vdW-DF3-opt1 predicts that Sr2Ba2Mg2P2BiSb (space group Cm, No. 8) (remark: doubtful: it includes the strain energy of another functional's geometry) has a formation energy of -1.00 eV atom⁻¹.
SG4 gives AuSi4P2 (space group C2/m, No. 12) a V/N of 17.0 Å³/atom.
PET-OMat-S (machine-learned potential) gives FeRhZr4 (space group I422, No. 97) a lowest zone-centre optic mode frequency (negative when imaginary) of 84.10 cm^-1.
DFT (PBEsol) gives Sn3HfO8 (space group C222, No. 21) a formation energy of -2.18 eV atom⁻¹.
DFT (r2SCAN) predicts that AuEu (space group Cmcm, No. 63) has an average v_F of 2.639 10⁵ m/s, a spin polarization near E_F of 56.27 % and a maximum local spin moment of 6.557 Bohr magnetons.
rSCAN gives ordered Ba0.5Sr0.5ZrO3 (space group Imm2, No. 44) (+2% axial strain in the [100] direction) an E_strain of 3.928 meV atom⁻¹ and a tension-positive uniaxial stress of 4.487 GPa.
MACE-MPA-0 (machine-learned potential) predicts that magnesium germanium diarsenide (MgGeAs2) (space group I-42d, No. 122) (under 0.5 GPa) has a V/N of 25.4 Å³/atom.
DFT (PBEsol) gives Eu2GeN2O2 (space group P-3m1, No. 164) a net spin moment of 1.71 μB per atom.
DFT (LDA) predicts that CdAl4Sb4Se (space group R3m) (-1.2% uniaxial strain along [11-20]) has a reciprocal of the direction-averaged inverse hole effective mass of 0.182 m₀.
DFT (r2SCAN) gives HgZn4S2Te3 (space group Cm) (-0.75% biaxial strain in the (001) plane) a reciprocal of the direction-averaged inverse hole effective mass of 0.224 m₀, an E_strain of 0.871 meV atom⁻¹ and a ⟨σ_∥⟩ (tension positive) of -0.668 GPa.
PET-OMat-S (machine-learned potential) gives AlCoNbLi (space group F-43m, No. 216) (-1.6% axial strain in the [110] direction) an E_strain of 2.528 meV atom⁻¹ and a tension-positive uniaxial stress of -3.745 GPa.
DFT (r2SCAN) predicts that Al2In6O (space group Fm-3m, No. 225) has a bulk elastic modulus of 45 GPa.
DFT (r2SCAN) predicts that Au3Zr (space group Pmmn, No. 59) ((010) in-plane biaxial strain of +3%, no out-of-plane cell relaxation) has a mean NN distance of 2.924 angstrom, a shortest bond length from Au to its first coordination sphere of 2.918 angstrom and a d_max from Au to its first coordination shell of 3.102 angstrom.
DFT (r2SCAN) predicts that Cd5ZnSe3Te3 (space group Pm, No. 6) has an electron effective mass m* of 0.09 m₀.
RPA@PBEsol predicts that PtPd5 (space group P-62m, No. 189) (remark: doubtful: it includes the strain energy of another functional's geometry) has a formation energy of 0.01 eV atom⁻¹.
WC gives beta-brass (CuZn) (space group Pm-3m) (+1.5% biaxial strain in the (111) plane, other dimensions held) a mean density of states in a window of roughly ±0.2 eV centred on E_F of 0.248 states/eV per atom, an average v_F of 12.91 10⁵ m/s, an E_strain of 4.257 meV atom⁻¹ and a ⟨σ_∥⟩ (tension positive) of 4.450 GPa.
WC predicts that GaCr (space group Pm-3m, No. 221) has a mean density of states in a window of roughly ±0.4 eV centred on E_F of 0.915 states/eV per atom and a maximum local spin moment of 2.738 Bohr magnetons.
rev-vdW-DF2 predicts that Mg2CdI6 (space group C2/m) has a V/N of 35.0 Å³/atom.
DFT (PBEsol) predicts that SrNiO3 (space group Pm-3m) has a mean density of states in a window of roughly ±0.2 eV centred on E_F of 1.112 states/eV per atom and a spin polarization near E_F of -80.45 %.
DFT (PBEsol) gives Pd5MnAs (space group P4/mmm, No. 123) ((001) in-plane biaxial strain of -3%, no out-of-plane cell relaxation) (remark: not the ground state) a net spin moment of 0.00 μB per atom.
GFN1-xTB (tight binding) gives CuPt7 (space group Fm-3m, No. 225) (+1% axial strain in the [111] direction) an E_strain of 0.148 meV atom⁻¹ and a tension-positive uniaxial stress of 0.385 GPa.
DFT (PBEsol) predicts that ZrSnS2Se2 (space group Cm) (+3% biaxial strain in the (010) plane, other dimensions held) has an E_strain of 10.10 meV atom⁻¹ and a ⟨σ_∥⟩ (tension positive) of 2.231 GPa.
HISS gives Ag7Au3 (space group C2/m, No. 12) a mean density of states in a window of roughly ±0.2 eV centred on E_F of 0.218 states/eV per atom.
DFT (PBEsol) predicts that CuMgPI (space group Pmm2, No. 25) has a formation energy of -0.28 eV atom⁻¹.